Calculated properties

Formula	Space group	Case	Functional	Remark	Result
Si(111) terminated with one Br per outermost Si atom	-	etch step (*Si)3SiBr + Br(g) → (*Si)2SiBr2 + *Si• (Br• breaking the Si-Si back bond), 1.15 nm^2 surface supercell	RPBE//r2SCAN+rVV10	r2SCAN+rVV10 missed its lab check on barriers; a higher saddle may lie on the way; a lower path may exist; its electronic state is in doubt; semilocal DFT tends to lower or remove radicals' barriers; the saddle covers only part of the step	intrinsic barrier from the adsorbed state 2.60 eV
W5Si3	I4/mcm	jump of one host W atom into a neighboring W vacancy, 2.47 Å jump with fractional vector 0, 0, -0.5, from the 4b W site to an equivalent one	r²SCAN	not checked against measurements	saddle-point energy relative to the initial state 3.00 eV
Mo(110) substrate with a pseudomorphic W coating	-	-	r2SCAN+rVV10	this method missed its lab check on wetting	incremental formation energy per atom of layer 1 vs. unstrained bulk metal (negative values indicate wetting) 0.19 eV; energy change per atom on transferring metal from its unstrained bulk to monolayer 2 0.03 eV; energy change per atom on transferring metal from its unstrained bulk to monolayer 3 0.02 eV; Δγ = (EML/sub − E_sub − N E_bulk)/A 0.44 J m-2; −E_ads per atom for the first monolayer, relative to free atoms (positive = bound) 8.16 eV; burial energy per atom of the first monolayer, below the substrate's top layer -0.18 eV
BuOH adsorbed on Si0.5Ge0.5(100)-(2×1), with one H on each dimer atom	-	molecular adsorption, coverage 0.82 nm⁻²	rev-vdW-DF2//r2SCAN+rVV10	not checked against measurements; one random arrangement of the alloy	electronic adsorption energy ΔE_ads, exothermic negative -0.39 eV
amorphous In-Ga-Zn oxide (In:Ga:Zn = 4:1:1)	-	H on metal at interstitial H (charge -1)	r²SCAN	such values missed their lab check, which had only other elements; a learned potential made the glass; some sites aren't minima in HSE06; some sites include a lasting rearrangement of the glass; most sites probably have a lower form	²H C_Q magnitude (mean of 16 sites) 0.053 MHz; magnitude of the ²H NQCC C_Q, lowest of 16 sites 0.028 MHz; ²H nuclear quadrupole coupling constant C_Q (absolute value, maximum over 16 sites) 0.077 MHz; ²H C_Q magnitude std. dev. (1σ, 16 sites) 0.015 MHz; size of the quadrupole coupling C_Q of ²H (mean over the 5 sites where it's bonded to 2 In) 0.056 MHz; size of the quadrupole coupling C_Q of ²H (mean over the 3 sites where it's bonded to 2 In and 1 Zn) 0.039 MHz
α-AlF3(01-12) with one added AlF3 unit	-	added Al atom (originally bonded to 5 F) carrying 3 H (the surface has 3 F fewer), 1.92 nm² cell	r2SCAN+rVV10	-	q_Bader(Al) 2.45 e; total ligand charge from Bader analysis -2.27 e; outward displacement Δz of the aluminum atom -0.06 angstrom; minimum bond length of the Al atom to the surface 1.86 angstrom; number of bonds still linking the Al atom to the surface 2
gaseous SiMe2Ph⁻	-	singlet, anion of: dimethyl(phenyl)silicon	ωB97X-D3(BJ)	-	length of the shortest bond between central Si and ligand C 1.936 angstrom; largest Si–C separation between centre and ligand 1.946 angstrom; smallest carbon–silicon–carbon angle 98 degrees; max. bond angle C-Si-C 100 degrees
w-AlN:Y with Y at 8.33% of cation sites	-	(0001)-oriented film at +1% biaxial strain, single Al44Y4N48 special quasirandom structure	r²SCAN	not checked against measurements	κ⊥ (static, perpendicular to c, fixed strain) 8.65; ε∥(0) for E ∥ c at fixed strain 10.53
(0001)-oriented wurtzite ZnO with a hydroxyl-terminated surface carrying 5.6 bridged OH groups/nm²	-	full inhibitor layer of (dimethylamino)trimethylsilane (bound by SiMe3(NMe2) + H* → SiC3H9* + C2H7N), A = 1.44 nm², θ = 2.8 molecules nm⁻²	optB88-vdW//r2SCAN+rVV10	r2SCAN+rVV10 missed its lab check on layers' densities and losses; this layer may not form	total reaction energy of the layer divided by its number of molecules -1.16 eV; re-adsorption reaction energy of the least strongly bound molecule -1.30 eV
F-terminated amorphous SiO2 (4.1 F nm⁻²)	-	RuO4 adsorbed, simulation cell cross-section 1.45 nm²	r2SCAN+rVV10	one patch of a glass that a learned potential made; the slab has a lower form	closest approach of the molecule's Ru to any surface O atom 3.30 angstrom; adsorbate net charge from Bader analysis -0.01 e
extra Sb atom in fluorosilicate glass (SiOF) with 7% F	-	EF = E_CBM − Eg/2	r2SCAN+rVV10 on r2SCAN geometries	not checked against measurements; the glass is a bond-switching model	energetically favoured charge state 0.00 e
first-formed intermediate in the aqueous reaction of OH⁻ with the SiO2 model cluster Si(OH)3-OSi(OH)3 that breaks the silicon–oxygen bond	-	6 further explicit waters, etchant at 1 mol/L, associative path; at this point: adduct	ωB97M-V/SMD//B3LYP-D4	-	WBI of the Si–O bond to the leaving group 0.70; q_IAO(central Si) 1.88 e; partial charge on the leaving oxygen from intrinsic atomic orbital analysis -1.03 e
SrF2(111)	-	reaction Sr(py)* + 2 F* → Sr vacancy + SrF2(py)(g) (py = pyridine) at a top Sr atom (originally bonded to 7 F), 1.29 nm² cell	ωB97M-V//r2SCAN+rVV10	not checked against measurements	E_des(etch product) 6.51 eV
a-InGaZnO4 model prepared by cooling at 270 K/ps	-	O atom (bonded to 1 In, 1 Ga and 1 Zn; 3.24 Å from the defect) at interstitial H (charge -1; as H on metal; nearest metals Zn at 1.7 Å, In at 2.0 Å, Zn at 2.1 Å, Ga at 2.7 Å and Ga at 3.4 Å)	HSE06 on r2SCAN geometries	such values missed their lab check; a learned potential made the glass; usually not the lowest form at this charge	NQCC C_Q for ¹⁷O 5.08 MHz
RhAl(110)/Pca2_1-Hf0.5Zr0.5O2(001)/RhAl(110) heterostructure under short-circuit boundary conditions	-	8 cation planes thick, ordered alloy, CsCl-type RhAl strained to fit the film, abrupt single-domain model, polarization counted from cubic fluorite, polarized from bottom to top, with one O moved from the film's outermost layer into the electrode at the top interface, one per 79 Å², neutral cell	PBEsol on r2SCAN+rVV10 geometries	not checked against measurements; an electrode reconstructed; the defect is spread over several sites; an unfinished lab check has two electrodes in the wrong order	energy to remove that O from the film and insert it into the electrode 2.89 eV
cubic Dy2O3	-	hafnium atom occupying a dysprosium lattice site, 8a site, CN = 6 (O), d_avg = 2.28 Å	r²SCAN	-	Hf–O nearest-neighbour bond length for charge -1 2.11 angstrom; distance of the Hf atom from the lattice site, charge -1 0.30 angstrom
NNb	P-6m2	tungsten atom occupying a niobium lattice site, Δμi ≤ 0 and vacancy E_f ≥ 0 as the only bounds on the rich limits, no limits from other compounds	PBEsol on r2SCAN geometries	not checked against measurements	dissolution energy of W from bulk W (Nb-rich) 1.38 eV; dissolution energy of W from bulk W (N-rich) -1.28 eV
an isolated pair of neutral Na and Ca atoms	-	lowest electronic state found, relative to the separate atoms	scalar-relativistic r2SCAN	not checked against measurements	two-body interaction energy at 0.4 Å separation 1037.4 eV; two-body interaction energy at 0.45 Å separation 762.1 eV; two-body interaction energy at 0.5 Å separation 558.0 eV; two-body interaction energy at 0.6 Å separation 315.0 eV; two-body interaction energy at 0.7 Å separation 192.3 eV; two-body interaction energy at 0.8 Å separation 126.2 eV
(CH3)3CN* + O* → CH3C(CH2)(CH3)N* + OH* on W(110)	-	-	harmonic transition-state theory on r2SCAN+rVV10//rev-vdW-DF2	the same calculation in rev-vdW-DF2 missed its lab check on barriers	200 °C forward rate constant per site at unit coverages, log10(k/s⁻¹) -4.2; 300 °C forward rate constant per site at unit coverages, log10(k/s⁻¹) -1.4; 400 °C forward rate constant per site at unit coverages, log10(k/s⁻¹) 0.6; log10 of the reverse reaction rate per site in s⁻¹ at unit coverages and 300 °C 7.0
B19 IrMo	-	(101)-oriented single crystal, current direction [010], completely diffuse boundary scattering at the surfaces	r2SCAN + a Boltzmann size-effect model	not checked against measurements; its bulk resistivity comes from a calculation that missed its lab check; the phonons aren't converged	square-wire resistivity at 295 K and 5 nm linewidth 21.5 uOhm cm; square-wire resistivity at 295 K and 10 nm linewidth 16.9 uOhm cm; square-wire resistivity at 295 K and 20 nm linewidth 14.2 uOhm cm
dissociation of adsorbed CH3NCCH2 into CH2CNCH2* and H* on Al-terminated RuAl(100)	-	-	harmonic transition-state theory on r2SCAN+rVV10//rev-vdW-DF2	the same calculation in rev-vdW-DF2 missed its lab check on barriers; the barrier may be too low, as DFT didn't follow the whole path	log₁₀ of the forward rate constant kf (s⁻¹) at 200 °C 1.6; log₁₀ of the forward rate constant kf (s⁻¹) at 300 °C 3.7; log₁₀ of the forward rate constant kf (s⁻¹) at 400 °C 5.1; log10 of the reverse reaction rate per site in s⁻¹ at unit coverages and 300 °C 6.9; log10 γ at 300 °C, γ = reaction probability per gas-surface collision 0.0
Ce-alloyed polar Pca2₁ HfO2 with Ce on 6.25% of cation sites	-	(001) epitaxial film, biaxial strain of -2%, alloy modelled by one Hf30Ce2O64 SQS, spatially uniform switching via a tetragonal structure	r2SCAN+rVV10	not checked against measurements	energy barrier to polarisation reversal, ΔEb 75.3 meV per formula unit; energy difference between the reversed and initial states at fixed dopant positions 3.4 meV per formula unit; spontaneous polarisation along c, taken as half the switched charge 57.4 μC/cm2
bond scission of adsorbed CNH that gives CN* and H* on molybdenum (321)	-	-	RPBE//rev-vdW-DF2	-	forward activation barrier from the adsorbed reactant 1.11 eV
N-doped 2H-WS2 (P63/mmc, 6.25% of S sites substituted, 2.3×10²¹ cm⁻³)	-	layered bulk crystal, periodic neutral dopants, pristine r2SCAN+rVV10 cell, no SOC	LAK on r2SCAN+rVV10 geometries	not checked against measurements	theoretical energy gap of the pure host crystal 1.193 eV
amorphous InGaZnO_x (In/Ga/Zn molar ratio 1/2/1)	-	O atom (bonded to 2 In and 2 Zn at 2.05 to 2.19 Å), pristine, quenched model 4	LAK on r2SCAN geometries	such values missed their lab check; a learned potential made the glass; the sign means little, as η is near 1	NQCC C_Q for ¹⁷O -1.85 MHz
bare (-111) surface of monoclinic HfO2	-	band of the C-H stretch of CH3 bonded to N (the highest in wavenumber of 3 such; one mode per cell) at the reacting site after the step SiMe3(NMe2) → SiMe3* + NMe2*, supercell cross-section 1.3 nm²	rev-vdW-DF2	not checked against measurements; the product may have lower forms	out-of-plane IR intensity per cell 0.0 km/mol
gas-phase reaction Ir(thd)(CO)2 + H2 → IrH(CO)2 + Hthd	-	thd: 2,2,6,6-tetramethyl-3,5-heptanedionato	PBE0-D3(BJ)	not checked against measurements; the saddle lies below the separated products; oxidative addition wasn't searched	single-step enthalpy barrier at 298 K from separated reactants 124.9 kJ/mol; ΔS^‡ of the elementary step at 298 K and 1 bar, vs. separated reactants -99 J/(mol K)
wurtzite AlN co-doped with Be (16.7% of cation sites) and Si (16.7% of cation sites)	-	stress-free, Al32Be8Si8N48 SQS supercell, one configuration, monodomain	r²SCAN	the same calculation in r2SCAN+rVV10 missed its lab check	piezoelectric modulus d33 3.9 pm/V; piezoelectric modulus d31 -1.4 pm/V; piezoelectric modulus d15 -1.3 pm/V; film piezoelectric modulus d33,f under substrate clamping, along c 3.12 pm/V
Li3In2	R-3m	-	r²SCAN	-	lattice parameter a (hexagonal setting) 4.733 angstrom; hexagonal lattice constant c 14.648 angstrom
[Ru(C2H3N3)(OH)(H2O)4]²⁺ complex in water	-	octahedral, doublet, ligand bound by 1 ring N, protonated at ring N; ligand, in any protonation state: 1,2,4-triazole	B3LYP-D4/C-PCM with no outer waters	-	d(O–H) of the most positively charged hydrogen 0.973 angstrom; zero-point vibrational energy 470.0 kJ/mol; ligancy of Ru 6
the reaction cyclo[CH2CH2CH2CH2CH2]* → cyclo[CH2CH2CH2CH2CH]* + H* on Ru(10-15)	-	-	RPBE//rev-vdW-DF2	the reactant is unbound in this method, so this means little	forward activation barrier from the adsorbed reactant 0.40 eV
electron-attachment-induced fragmentation of vapor-phase MoClBr into MoCl⁻ and neutral Br	-	-	CCSD(T)//ωB97X-D3(BJ)	not checked against measurements; a ground state's spin is unsure	0 K thermochemical limit for the reaction 2.09 eV